orthorhombic Fe5Co5PtNi [#44], biaxially strained by +1% in the (001) plane, cell otherwise fixed; PBEsol; mean nearest-neighbour (NN) spacing: 2.428 Å; distance from platinum to the closest atom in its first coordination shell: 2.567 Å; longest center-to-vertex distance in the Pt coordination polyhedron: 3.001 Å
trigonal Pb2H3Cl [#164]; RPA@r2SCAN; ΔEf: 0.05 eV per atom